First-principles data

Pb2SnTiO6 (Amm2) was studied in MACE-MPA-0 (machine-learned potential) (remark: without LO-TO splitting), where its highest optical phonon frequency at Γ equals 736 1/cm.
LaScAl2O6 (Fm-3m) was studied in TPSS (remark: doubtful: it includes the strain energy of another functional's geometry), where its E_form equals -3.19 eV per atom.
Ga4Te2SeS (P3m1) was studied in PET-MAD-S 1.6+D3(BJ) (machine-learned potential), where its V/N equals 26.5 Å3/atom.
Within GGA-PBE, Sc2ZnSnO6 (P-6m2) is found to have a computed bandgap energy of 0.43 eV.
Within GGA-PBE, Zn2Sn2P3As (C2) ((010) biaxial strain, ε = +2%) is found to have a computed bandgap energy of 0.24 eV.
Within r²SCAN, Zr5CN4 (C2/m) is found to have a mean density of states in a window of roughly ±0.2 eV centred on E_F of 0.293 states/eV per atom.
Mg3Cu5O8 (Pm) was studied in GGA-PBEsol, where its V/N equals 11.6 Å3/atom.
Within SevenNet-0 (machine-learned potential), Hg6S2SeTe3 (Cm) is found to have a V/N of 32.4 Å3/atom.
Si5C4Sn (R3m) was studied in GFN1-xTB (tight binding), where its computed bandgap energy equals 0.00 eV.
AlB3N4 (P-4m2) (+3% biaxial strain in the (110) plane, other dimensions held) was studied in LDA, where its computed direct band gap equals 3.370 eV.
Within r²SCAN, V4AlSe8 (F-43m) (on the lattice of V4AlS8) (remark: doubtful: the average over energy may be far from the value at the Fermi level itself, and can even change the other way) is found to have a near-E_F spin polarization of -56.87 %.
Ga5P2As3 (I-4m2) (+1% [100] uniaxial strain, lateral dimensions fixed) was studied in GGA-PBE, where its hole conductivity effective mass (directional harmonic mean) equals 0.100 m₀, its E_strain equals 0.801 meV/atom and its σ_uniaxial (tensile > 0) equals 1.299 GPa.